DFT-PBEsol run on orthorhombic Pca2₁ ZrO2, on a (011) polar-phase template at +3% epitaxial strain, each phase in its own minimum-energy orientation (remark: not checked against measurements) finished: shortest pseudocubic lattice parameter = 5.062 Å, intermediate edge length of the pseudocubic cell = 5.099 Å, pseudocubic long-axis length = 5.415 Å